First-principles data

SiTe3Y (P-31m), isolated sheet, thickness 1 layer by HSE06+D3 => electron effective mass 0.35 electron masses
F5K4Rb (C2/m) by PBEsol => electron effective mass 0.52 electron masses
Ba8CaSe3Te6 (P31m) by PBEsol => electron effective mass 0.36 electron masses
Mg5Se5SrTe (P1) by r2SCAN => electron effective mass 0.37 electron masses
MoSTe3W (P21/m) by TPSS (remark: doubtful) => electron effective mass 0.63 electron masses
Bi3O2S4Sb (Cm) by PBEsol => electron effective mass 0.25 electron masses
Cd3Ge2HgTe8 (C2) by HSE06 => electron effective mass 0.16 electron masses
Al2LaO6Y (Imm2) by vdW-DF-cx => electron effective mass 0.75 electron masses
Al3InMg2Te8 (Pm) by sX-LDA => electron effective mass 0.19 electron masses
CdHgMgS4Zn (Pm) by PBEsol (remark: doubtful: it relaxed to a cell whose proportions differ from the given one's by over 8%) => electron effective mass 0.13 electron masses
BiCsI6InRb (R3) by mTASK => electron effective mass 0.21 electron masses
ScTlGeCl6 (P312) by LDA (remark: doubtful) => electron effective mass 3.05 electron masses
O8Sb2SrZr (Cmmm) by r²SCAN+rVV10 => electron effective mass 0.36 electron masses
FeWO4Cl (P4/nmm) by HISS (remark: not the ground state; doubtful) => electron effective mass 1.40 electron masses
BiSbSeTe2 (R3m) by rSCAN => electron effective mass 0.13 electron masses
BaMg2Ti2O7 (Cmm2) by optPBE-vdW (remark: doubtful) => electron effective mass 1.27 electron masses
YGaCu2O4 (Imm2) by PBEsol => electron effective mass 0.66 electron masses
Cd2HgMgTe4 (P3m1) by PBEsol => electron effective mass 0.04 electron masses
As2BaP (C2/m) by SOGGA11 (remark: doubtful: the gap is so narrow that the bands may be inverted) => electron effective mass 0.39 electron masses
Hg2Zn8S2Te5Se3 (C2) by mBJ => electron effective mass 0.17 electron masses
Be6CdHgS8 (F-43m) by PBEsol => electron effective mass 0.22 electron masses
GaAlBAs2P (C2) by PBEsol (remark: doubtful: it relaxed to a cell whose proportions differ from the given one's by over 8%) => electron effective mass 0.40 electron masses
BaBr2HgO2Pb (Cm) by r2SCAN => electron effective mass 0.79 electron masses
Se3TeZn4 (I4mm) by rVV10 => electron effective mass 0.30 electron masses
Be3CdSe3Te3Zn2 (P31m) by TASK => electron effective mass 0.21 electron masses
BrClI2Zr2 (P1) by r²SCAN+D3(BJ) (remark: doubtful) => electron effective mass 0.90 electron masses
BiOS (I4/mmm) by SOGGA (remark: doubtful: the gap is so narrow that the bands may be inverted) => electron effective mass 0.32 electron masses
silver tetrabromomercurate (Ag2HgBr4) (I-42m) by TASK => electron effective mass 0.49 electron masses
AlInN3Sc (C2/c) by LDA => electron effective mass 0.61 electron masses
rhombohedral bismuth telluride, isolated sheet, thickness 1 layer by LDA => electron effective mass 0.09 electron masses
BaAu2SnSe2S2 (C2) by HSE06 => electron effective mass 0.37 electron masses
CaPb2Te3 (P-3m1) by r2SCAN => electron effective mass 0.20 electron masses